Simulation summary

Task: estimate the DFT-PBE result for LiAu4 (No. 166) (-1.5% biaxial strain in the (0001) plane, other dimensions held).
Answer: density of states N(E) averaged over approximately EF ± 0.2 eV 0.273 states/eV per atom, strain energy per atom 7.008 meV atom⁻¹ and average in-plane stress (tensile positive) -4.207 GPa

Task: estimate the DFT-r2SCAN result for SnZrSrBaO6 (No. 216).
Answer: volume 14.2 Å^3/atom

Task: estimate the SCAN result for Si3N2O3 (No. 36) (remark: doubtful: it includes the strain energy of another functional's geometry).
Answer: heat of formation -1.95 eV atom⁻¹

Task: estimate the rSCAN result for Fe2SrP4O14 (No. 2) (-1.5% biaxial strain in the (001) plane) (remark: not the ground state; doubtful).
Answer: me* 7.91 m_0

Task: estimate the DFT-PBEsol result for VTaO5 (No. 107) (on the lattice of TaNbO5) (remark: doubtful: the gap is so narrow that the bands may be crossed or inverted).
Answer: computed band gap 0.03 eV

Q: What does DFT-PBEsol give for Cd3SeTe2 (No. 8) (+1% uniaxial strain along [001]) (remark: doubtful: the differences between the cells may be largely numerical noise or rounding)?
A: The me* is 0.05 m_0.

Task: estimate the DFT-PBEsol result for Bi4PO4I (No. 12) (+0.75% biaxial strain in the (001) plane) (remark: doubtful: the gap is so narrow that the bands may be inverted).
Answer: me* 0.13 m_0

Q: What does PBE+D3(BJ) give for PtZrS4 (No. 13)?
A: The lowest zone-centre optic mode frequency (negative when imaginary) is -41.72 cm^-1.

Task: estimate the DFT-PBEsol result for CoMoTi2 (No. 123).
Answer: density of states N(E) averaged over approximately EF ± 0.2 eV 0.983 states/eV per atom, mean Fermi velocity ⟨vF⟩ 2.769 10⁵ m/s, spin polarisation near the Fermi level -4.28 % and maximum spin magnetic moment on a single atom 0.265 μB

Task: estimate the DFT-PBE result for γ-Mg2SiO4 (+1.8% shear strain between [001] and [110]) (remark: doubtful).
Answer: mh* (harmonic average over directions) 2.521 m_0

Task: estimate the DFT (LDA) result for PbZnSe2 (R-3m) (remark: doubtful: it includes the strain energy of another functional's geometry).
Answer: heat of formation -0.39 eV atom⁻¹

Q: What does DFT-PBE give for a freestanding sheet of SnHfSe2Te2 (-0.5% biaxial strain in its plane)?
A: The computed band gap is 0.00 eV.

Task: estimate the PET-OMat-S (machine-learned potential) result for NiFeO2 (No. 123).
Answer: volume 10.0 Å^3/atom

Task: estimate the DFT-PBE result for InGa3O6 (R-3) (R-3 order with 50% unlike pairs).
Answer: total-energy difference E − E(ordered R3) 8.146 meV atom⁻¹

Q: What does WC give for Al3Co3Ni2 (No. 99) (remark: doubtful: it includes the strain energy of another functional's geometry)?
A: The heat of formation is -0.21 eV atom⁻¹.

Q: What does PET-OMat-S (machine-learned potential) give for ScAuTe2 (No. 164)?
A: The c11 is 77.29 GPa, the c12 is 45.41 GPa, the c13 is 50.19 GPa, the c33 is 87.36 GPa and the c44 is 3.33 GPa.